Calculated properties

According to r²SCAN, strontium monoaluminate in C2 (+1.5% biaxial (010) strain at constant perpendicular cell length) has an E_strained − E_unstrained of 3.798 meV/atom and an average in-plane stress (tensile positive) of 2.880 GPa. According to PBEsol, BaRh2Cu3 in P6/mmm (remark: without LO-TO splitting) has a top zone-centre optical mode of 241 cm⁻¹. According to PBEsol, BeCd3SeTe3 in Pmm2 has a polycrystalline transverse sound velocity of 1.731 km s⁻¹ and a Debye temperature ΘD from the average sound velocity of 187.8 K. According to HSE06, Ta2SiGe in P2/m (remark: without LO-TO splitting) has a top zone-centre optical mode of 383 cm⁻¹. According to PBEsol, Sc2InAlN4 in Pm ((010)-plane biaxial strain: +0.5%) has a cell volume per atom of 13.4 A^3/atom. At the WC level, LaBiRuAlO6 in R3 shows a magnetization M of 0.09 μB per atom. According to BEEF-vdW, Ni3Si in Pm-3m (+4.5% shear strain between [110] and [001]) (remark: without LO-TO splitting) has a top zone-centre optical mode of 329 cm⁻¹. At the DD-RSH-CAM level, Ba3SrNb2O9 in P-3m1 (uniaxially strained by +1% along [11-20]) shows a calculated bandgap energy of 5.69 eV.